First-principles data

Task: estimate the r²SCAN+rVV10 result for Zn2CaK2Se4 (space group C2/m).
Answer: energy above the convex hull 4 meV atom⁻¹, cohesive energy 3.41 eV/atom and mass density 3.98 g/cm3

Q: What does r2SCAN give for Al3MnHf3Si2 (space group P-62m)?
A: The electron occupation of the 5d subshell per hafnium atom is 3.2, the E_F-referenced center of mass of the occupied Hf 5d partial DOS is -2.87 eV, the electron occupation of the 3d subshell per manganese atom is 6.1, the E_F-referenced center of mass of the occupied Mn 3d partial DOS is -1.90 eV, the electron occupation of the 3p subshell per aluminum atom is 2.3 and the E_F-referenced center of mass of the occupied Al 3p partial DOS is -4.19 eV.

Task: estimate the HSE06 result for PdFr2P (space group Amm2).
Answer: largest absolute integrated magnetization in any Pd atomic sphere 0.24 μB and largest absolute integrated magnetization in any P atomic sphere 0.20 μB

Q: What does r2SCAN give for Ni5LaB2 (space group Immm)?
A: The C44 is 52.4 GPa, the C55 is 121 GPa and the C66 is 87.1 GPa.